Calculated properties

At the r²SCAN shifted to the HSE06 gap + spin-orbit coupling level, Bi2MgSnO6 in R3 shows a zero-frequency electronic refractive index of 2.27, an optical dielectric constant of 5.17, a n(589 nm) of 2.37, a long-wavelength Δn of 0.057, a Δn at 589 nm of 0.077 and an Abbe number Vd of 17.
At the r²SCAN shifted to the HSE06 gap level, tetragonal TlLiO2 in No. 141 shows a zero-frequency electronic refractive index of 2.32, an optical dielectric constant of 5.38, a n(589 nm) of 2.52, a long-wavelength Δn of 0.022, a Δn at 589 nm of 0.044 and a direct absorption edge (α = 1 μm⁻¹) of 2.53 eV.
According to r²SCAN+rVV10 shifted to the HSE06 gap, triclinic C8H8N2O2S4Zn in No. 2 has a zero-frequency electronic refractive index of 1.91, an optical dielectric constant of 3.66, a n(589 nm) of 1.98, a long-wavelength Δn of 0.236, a Δn at 589 nm of 0.258 and an Abbe number Vd of 17.
According to r²SCAN+rVV10 shifted to the HSE06 gap, triclinic InBrCl2 in No. 2 has a zero-frequency electronic refractive index of 1.89, an optical dielectric constant of 3.57, a n(589 nm) of 1.94, a long-wavelength Δn of 0.054, a Δn at 589 nm of 0.062 and an Abbe number Vd of 28.
According to r²SCAN+rVV10 shifted to the HSE06 gap, orthorhombic Ba2PaS5H in No. 36 has a zero-frequency electronic refractive index of 2.35, an optical dielectric constant of 5.53, a n(589 nm) of 2.53, a long-wavelength Δn of 0.200, a Δn at 589 nm of 0.259 and a direct absorption edge (α = 1 μm⁻¹) of 2.63 eV.
At the r²SCAN+rVV10 shifted to the HSE06 gap level, Ag(O2)F in Cmcm shows a zero-frequency electronic refractive index of 2.06, an optical dielectric constant of 4.22, a n(589 nm) of 2.40, a long-wavelength Δn of 0.213, a Δn at 589 nm of 0.251 and a direct absorption edge (α = 1 μm⁻¹) of 2.37 eV.
At the r²SCAN shifted to the HSE06 gap level, rhombohedral Y2Ba9Si6O24 in No. 148 shows a zero-frequency electronic refractive index of 1.77, an optical dielectric constant of 3.14, a n(589 nm) of 1.79, a long-wavelength Δn of 0.020, a Δn at 589 nm of 0.021 and an Abbe number Vd of 53.
According to r²SCAN+rVV10 shifted to the HSE06 gap, tetragonal AuRb2O2 in No. 139 has a zero-frequency electronic refractive index of 2.01, an optical dielectric constant of 4.05, a n(589 nm) of 2.07, a long-wavelength Δn of 0.585, a Δn at 589 nm of 1.428 and a direct absorption edge (α = 1 μm⁻¹) of 1.64 eV.